First-principles data

At the r2SCAN+rVV10 level, La$_{3}$NBr$_{6}$ [#61] shows a V/N of 28.4 Å³/atom.
At the r2SCAN+rVV10 level, Fr2NiP2 [Cmcm] shows a V/N of 30.7 Å³/atom.
At the r²SCAN level, Cs$_{2}$CoPu$_{3}$O$_{12}$ [#166] shows a V/N of 16.9 Å³/atom.
At the r²SCAN level, K$_{3}$InF$_{7}$ [#8] shows a V/N of 17.1 Å³/atom.